{"formula": "YIrSi₂ (103) surface", "sg": "Immm", "case": "top layer YSi₂, then 2 Si", "xc": "DFT (r2SCAN)", "shift of the outer Y atoms toward the vacuum, relative to the slab midplane [Å]": -0.11, "shift of the outer Si atoms toward the vacuum, relative to the slab midplane [Å]": -0.17}
{"formula": "Sc6AsO12", "sg": "R-3", "case": "(21-34) surface, ending in ScO3 over Sc4AsO6", "xc": "DFT (r2SCAN)", "shift of the outer Sc atoms toward the vacuum, relative to the slab midplane [Å]": -0.19}
{"formula": "Sn₂MoO₆ (101) surface", "sg": "P4₂/mnm", "case": "top layer O, then Sn, O, O and Mo", "xc": "r2SCAN+U", "shift of the outer O atoms toward the vacuum, relative to the slab midplane [Å]": -0.10}
{"formula": "BaSi2-type BaGe₂ (100) surface", "case": "top layer Ba, then Ge", "xc": "DFT (r2SCAN)", "shift of the outer Ba atoms toward the vacuum, relative to the slab midplane [Å]": -0.30}
{"formula": "clinopyroxene CaZnGe₂O₆ (010) surface", "sg": "C2/c", "case": "top layer 2 O, then Ca", "xc": "DFT (r2SCAN)", "shift of the outer O atoms toward the vacuum, relative to the slab midplane [Å]": -0.01}
{"formula": "C₁₂H₁₂BIN₈Pb (11̄1) surface", "sg": "P1̄", "case": "top layer H (out of BC₃NH₃), then C (out of C₂N₂H), H (out of NH), CH, H (out of PbCH₂), a half layer of N, PbCH (out of PbCH₂), C, C, N (out of NH), CN₂H (out of C₂N₂H), NH, C₂H, BC₃NH₂ (out of BC₃NH₃) and CN₂H₂I", "xc": "r2SCAN+rVV10", "shift of the outer H atoms toward the vacuum, relative to the slab midplane [Å]": -0.03}
{"formula": "Al(OH)₂I·2H₂O (110) surface", "sg": "C2/c", "case": "top layer H, then I", "xc": "r2SCAN+rVV10", "shift of the outer H atoms toward the vacuum, relative to the slab midplane [Å]": -0.60}
{"formula": "cubic double perovskite Ba₂ZnWO₆ (111) surface", "case": "top layer a half layer of Zn, then BaO₃", "xc": "DFT (r2SCAN)", "shift of the outer Zn atoms toward the vacuum, relative to the slab midplane [Å]": -0.62}
{"formula": "InAlSb2", "sg": "I-42d", "case": "(001) surface, ending in half a plane of Sb over InAl", "xc": "r2SCAN+rVV10", "shift of the outer Sb atoms toward the vacuum, relative to the slab midplane [Å]": 0.07}
{"formula": "BaMg₄Sn₂ (100) surface", "sg": "P4₂/mnm", "case": "top layer Sn, then Mg", "xc": "DFT (r2SCAN)", "shift of the outer Sn atoms toward the vacuum, relative to the slab midplane [Å]": -0.21}
{"formula": "Y₂Sc₃Rh₂ (001) surface", "sg": "C2/m", "case": "top layer Sc, then Rh", "xc": "DFT (r2SCAN)", "shift of the outer Sc atoms toward the vacuum, relative to the slab midplane [Å]": -0.21}
{"formula": "Ta₄CoP (110) surface", "sg": "P4/mcc", "case": "top layer a half layer of CoP, then Ta", "xc": "DFT (r2SCAN)", "shift of the outer Co atoms toward the vacuum, relative to the slab midplane [Å]": -0.20, "shift of the outer P atoms toward the vacuum, relative to the slab midplane [Å]": -0.17}